HgCdMgSe3 [Cm] by DFT-PBEsol => formation energy -0.66 eV/atom
AlCd2AgSe4 [I-42m] by DFT (LDA) => formation energy -0.56 eV/atom
FePt2Ir [Pmmm] by PET-OMat-S (machine-learned potential) (remark: not the ground state) => formation energy -0.06 eV/atom
SrLi2Ag2P2 [R-3m] by DFT (LDA) => formation energy -0.61 eV/atom
BaLu2O4 [Fd-3m] by optB88-vdW (remark: doubtful: it includes the strain energy of another functional's geometry) => formation energy -3.59 eV/atom
CuBaO2 [Cmcm] by DFT-r2SCAN => formation energy -1.85 eV/atom
NbInO3 [P4mm] by DFT-HSE06 => formation energy -2.12 eV/atom
Ni2RuW [I-4m2] by LAK => formation energy 0.04 eV/atom
Ge2HfN4 [R3m] by DFT-r2SCAN => formation energy -0.49 eV/atom
WMoTi4C4 [Pm] by TPSS (remark: doubtful: it includes the strain energy of another functional's geometry) => formation energy -0.72 eV/atom
ZnCu4Hf [F-43m] by OFR2 => formation energy -0.17 eV/atom
LaIr2B2C [I4/mmm] by DFT-PBEsol => formation energy -0.57 eV/atom